DFT results

r²SCAN gives CeGdSb2 (R-3m, no. 166) a volumetric mass density of 6.93 g/cm³, an energy above the convex hull of competing phases of 3 meV per atom, a cohesive energy of the solid of 4.65 eV atom⁻¹ and a Fermi-level density of states of 0.29 per eV per atom.

r²SCAN predicts that As4Ge3Nb6Ni16 (10-17) (R-3m, no. 166) (spin-unpolarized) has an E_surf of 1.89 J/m^2.

r²SCAN predicts that the (110) surface of half-Heusler ScAuSn (F-43m) has an E_surf of 1.44 J/m^2.

r²SCAN predicts that AlCu2Sr (11-26) (R-3m, no. 166) has an E_surf of 1.04 J/m^2.

HSE06 gives HfMg2Se8Sn2 (P212121, no. 19) a calculated lowest direct bandgap of 1.51 eV.

r²SCAN+rVV10 gives CsS2Tb (R-3m, no. 166) a formation enthalpy of -2.17 eV atom⁻¹.

the study of doping limits (r²SCAN+rVV10, against HSE06's band edges) predicts that Se4Sn2Zr (Pbam, no. 55) has an n-type dopability limit below the conduction-band minimum (CBM) of 0.18 eV and a VBM-referenced Fermi energy at the hole-doping limit of -0.41 eV.

r²SCAN gives Pd3Sb4Zr3 (I-43d, no. 220) a bulk modulus of 123 GPa.

r²SCAN+rVV10 predicts that Ge2TeSe (R3m) has a modulus of rigidity (G) of 21 GPa and a Young's modulus E of 52 GPa.

r²SCAN predicts that Ba2O8Sn3 (C2/m, no. 12) has a modulus of rigidity (G) of 37 GPa and a Young's modulus E of 100 GPa.

r²SCAN predicts that LaSr2Te3 (I4/mmm, no. 139) has a volumetric mass density of 5.34 g/cm³, a cohesive energy of the solid of 4.33 eV atom⁻¹ and a Fermi-level density of states of 0.337 per eV per atom.

r²SCAN predicts that Ga6KPt (101) (P4/nmm, no. 129) has an E_surf of 0.78 J/m^2.

r²SCAN gives the (100) surface of Tb2S3 (Pnma) an E_surf of 0.49 J/m^2.

r²SCAN predicts that NbCuAg (P-6m2) has a volumetric mass density of 9.53 g/cm³, an energy above the convex hull of competing phases of 186 meV per atom, a cohesive energy of the solid of 4.21 eV atom⁻¹ and a Fermi-level density of states of 0.26 per eV per atom.

r²SCAN+U gives MnO4Sb2 (Pbcn, no. 60) a volume of 16.5 A^3/atom.

HSE06 predicts that Ba4O5Zn (Imm2, no. 44) has a calculated VBM–CBM gap of 2.60 eV.

r²SCAN predicts that interstitial He in RbTa9C9 (P4/mmm) has a He–host binding energy for a single guest atom of -0.84 eV, a relaxation volume of one He interstitial of 3.1 Å3 and a change in total magnetic moment of the cell on adding one He atom of 0.00 μB.

r²SCAN gives the (100) surface of NaSrCaSiO4F (P21/c) an E_vac − E_VBM of 5.37 eV.

r²SCAN predicts that Ba8Hf6O19 (P4/nmm, no. 129) has a formation enthalpy of -3.48 eV atom⁻¹.

r²SCAN predicts that ordered Mg0.8Zn0.2O (Cmcm, no. 63) has a formation enthalpy of -2.66 eV atom⁻¹.

DD-r²SCANH with spin-orbit coupling predicts that F8SbSc (C2/m, no. 12) has a minimum direct energy gap less the fundamental gap with the dielectric-dependent hybrid DD-r²SCANH of 0.00 eV.

r²SCAN gives ScAl3N4 (I-42m) a calculated VBM–CBM gap of 3.36 eV.

HSE06 predicts that stannite-type CuGaSe4Zn2 has a calculated lowest direct bandgap of 1.76 eV, a calculated E_gap with SO coupling of 1.68 eV, a volumetric mass density of 5.31 g/cm³ and an energy above the convex hull of competing phases of 3 meV per atom.

r²SCAN predicts that Ti4TaN5 (Immm) has a formation enthalpy of -1.78 eV atom⁻¹.

a hydrogen-like model (on r²SCAN+rVV10's band mass) gives C_{N} in MoN4Si2 (R3m, no. 160) (remark: a hydrogen-like estimate) a dopant acceptor ionisation energy from the valence-band edge of 0.23 eV and a deepest defect transition level, from the nearer of the VBM and CBM of 0.23 eV.

r²SCAN+rVV10 gives Sr5Bi2Te2 (R3) a modulus of rigidity (G) of 18 GPa and a Young's modulus E of 45 GPa.

HSE06 gives Li15MnO7N (Pm) a calculated VBM–CBM gap of 4.44 eV.

r²SCAN predicts that ordered ZnIn0.5Al0.5AsS (P21, no. 4) has a volumetric mass density of 4.49 g/cm³, an energy above the convex hull of competing phases of 42 meV per atom and a cohesive energy of the solid of 3.28 eV atom⁻¹.

r²SCAN predicts that AlPd5Te2 (I4/mmm, no. 139) has a bulk modulus of 51 GPa.

r²SCAN+U+rVV10 predicts that Cl2Co3HgO11Si4 (Cm, no. 8) (remark: the magnetic order is undecided) has a maximum on-site magnetic moment of 2.60 μB, a μ_0M_s of 0.38 T and an energy advantage of parallel spin alignment over the best alternative arrangement of 0.0 meV per magnetic atom.

HSE06 predicts that SScSe (P-1, no. 2) has a calculated VBM–CBM gap of 1.94 eV.

r²SCAN+U predicts that Sr2GeVO6 (I4/mmm) has a volume of 11.3 A^3/atom.